DFT results

Calculations on B on Al's site next to Zr on Al's site in wurtzite AlN (P63mc) (charge 0, spin 1/2, about C1 symmetry, nucleus: B with 4 N at 1.59 to 1.72 Å, part of the defect, 3.15 Å from the atom with the most spin) with HSE06 (remark: in a test radical the isotropic part was over 25% off the all-electron value) yield an isotropic component of the boron-11 hyperfine interaction of 32.4 MHz and a b(¹¹B) (A∥ = a + 2b) of 1.91 MHz.
Calculations on B on N's site next to interstitial H in h-BN (P63/mmc) (at the measured lattice, charge 0, spin 1/2, about Cs symmetry, nucleus: B with 2 N at 1.43 to 1.44 Å and 1 B at 1.59 Å, 1.59 Å from the atom with the most spin, mean of 2 alike) with HSE06 (remark: in a test radical the isotropic part was over 25% off the all-electron value) yield an isotropic component of the boron-11 hyperfine interaction of -15.2 MHz and a b(¹¹B) (A∥ = a + 2b) of 3.67 MHz.